Simulation summary

Task: estimate the r2SCAN+U result for SrV3O7 (space group Pmmn).
Answer: bulk modulus 53 GPa

Q: What does r2SCAN give for Ca4MgZnGa2 (space group #166)?
A: The bulk modulus is 37 GPa.